First-principles data

1. Ta2Mo2AsP3 [Cm], (010) surface, 6.6 Å film: PBEsol mean nearest-neighbor separation 2.432 Å, distance between the top and bottom atomic planes of the slab 5.394 Å, minimum interatomic distance 2.355 Å